DFT results

Task: estimate the r2SCAN+rVV10 result for a F monomer on Mg(0001).
Answer: adatom–Mg bond length (shortest) at the most stable site 2.02 Å, Δz from the clean surface's topmost atom, at the most stable binding site 0.75 Å, adatom local spin magnetic moment, magnitude, by Hirshfeld analysis at the energetically most favourable site 0.00 Bohr magnetons and ΔE_hcp-fcc -0.064 eV